Calculated properties

When the neutral Ga vacancy in hexagonal Ga₂In₃Ba₃ in P6₃/mmc (32-atom supercell) is calculated with PBEsol, the density of states within about 0.4 eV of the Fermi energy is 0.555 states/eV per atom.
We ran WC on Pt on the Ag site in rhombohedral Cu₆Ag in R3̄ (1 of 4 replaced) and found that its density of states within about 0.4 eV of the Fermi energy is 0.306 states/eV per atom.
We ran mTASK on a neutral B vacancy (6-fold site) in IrB3 in P63/mmc (32-atom cell) and found that its density of states within about 0.4 eV of the Fermi energy is 0.316 states/eV per atom.
We ran r²SCAN on tetragonal Pu₂SOF₂ in P4̄m2 (remark: doubtful) and found that its density of states within about 0.4 eV of the Fermi energy is 0.846 states/eV per atom and its spin polarization near the Fermi level is 100 %.
We ran rev-vdW-DF2 on Pt2Al3 in P-3m1 and found that its density of states within about 0.4 eV of the Fermi energy is 0.191 states/eV per atom.
We ran TM on Au on the Pd site (13-fold site) in tetragonal ZnPd₂Zr₃ in P4mm (1 of 8 replaced) and found that its density of states within about 0.4 eV of the Fermi energy is 0.785 states/eV per atom.
We ran LDA on tetragonal AlCa₂O₄ in I4/mmm and found that its density of states within about 0.4 eV of the Fermi energy is 0.737 states/eV per atom.
We ran vdW-DF3-opt1 on triclinic Cu₂PdPt₈ in P1̄ and found that its density of states within about 0.4 eV of the Fermi energy is 1.195 states/eV per atom.